Computed values

r2SCAN+rVV10 run on zinc-doped tetragonal ZrO₂ (space group P42/nmc) with Zn on 3.12% of its cation sites and compensating vacancies on 1.56% of its O sites, clamped to the polar phase's (111) plane at -2% biaxial strain, in its own lowest orientation, one quasi-random Zr31ZnO63 cell finished: Z*(Zn), mean = 2.37 e, Z*(Zr), mean = 5.40 e, Z*(O), mean = -2.70 e